At the LAK on r2SCAN geometries level, a Zn atom (neighbours O at 1.89, 1.92, 1.99 and 2.14 Å; nearest metal Zn at 2.73 Å; 2.5 Å from the defect) at an O vacancy holding two H (charge +1; as two H on metals; the missing O was bonded to 1 In and 3 Zn; nearest metals Zn at 1.8 Å, In at 2.0 Å, Zn at 2.1 Å, Zn at 3.0 Å and Zn at 3.1 Å) in low-density amorphous InGaZnO4 (4.75 g/cm³) (remark: a learned potential made the glass; the structure isn't a minimum in HSE06; the isotropic part lacks core polarization; this form is never the stable one in HSE06) shows an isotropic ⁶⁷Zn hyperfine coupling constant of -9.7 MHz, a principal ⁶⁷Zn hyperfine coupling constant of smallest magnitude of -8.6 MHz, a ⁶⁷Zn hyperfine coupling Ayy (intermediate-magnitude principal value) of -9.4 MHz and a ⁶⁷Zn hyperfine coupling Azz (largest-magnitude principal value) of -10.9 MHz.